Simulation summary

the reaction HCOOH* → HCO* + OH* on Ir(111) precovered with 1.9 (Cp) per nm², 1.61 nm² cell by harmonic transition-state theory on r2SCAN+rVV10//rev-vdW-DF2 (remark: the same calculation in rev-vdW-DF2 missed its lab check on clean surfaces' barriers; the layer has a lower arrangement that the search missed; any barrier to entering the layer is left out) -> log10(s_r) at 300 °C, with s_r the reactive sticking coefficient without blocking by the layer -0.2